At the HSE06-D3//r²SCAN+rVV10 level, adsorption of HCl on fluorinated anatase TiO2(101) bearing 5.2 terminal and 5.2 bridging F per nm² (undissociated, 0.86 molecules/nm²) (remark: not checked against measurements) shows an adsorbate binding energy Eb (more negative = stronger binding) of -0.24 eV.
At the rev-vdW-DF2 level, C2H4 on I-precovered Ir(111) (3.9 I/nm²) (supercell area of 1.03 nm²) (remark: this method missed its lab check on clean surfaces) shows an adsorption energy ΔE_ads (exothermic negative) of -1.21 eV and an adsorption energy relative to that on the clean surface (positive = destabilized) of 0.18 eV.
According to r²SCAN+rVV10, TiI4 adsorbed on Si(100)-(2×1) with one OH and one H per dimer, all OH on the same side of the row (undissociated, 0.85 molecules/nm²) (remark: not checked against measurements) has an adsorbate binding energy Eb (more negative = stronger binding) of -0.78 eV.
At the r²SCAN+rVV10//rev-vdW-DF2 level, CH2C(OH)CHCO(ads) on Pt(111) (remark: the same calculation in rev-vdW-DF2 missed its lab check) shows an adsorption energy ΔE_ads (exothermic negative) of -3.37 eV and an energy of formation from CH4(g), H2O(g) and H2(g) of 4.45 eV.